* zinc-blende GaP [F-43m]: PBEsol G_VRH 53.17 GPa, E_VRH 131.9 GPa, single-crystal elastic constant C11 134.1 GPa, single-crystal elastic constant C12 59.84 GPa, single-crystal elastic constant C44 67.62 GPa, Poisson's ratio ν_H in the Hill approximation 0.240 [experimental value: shear modulus = 56.5 GPa, Young's modulus = 142.9 GPa (zincblende, isotropic polycrystal average), C11 = 140.5 GPa (zinc blende, 300 K), C12 = 62.5 GPa (cubic, single crystal), C44 = 70.5 GPa (cubic, single crystal), Poisson's ratio = 0.31 (single crystal)]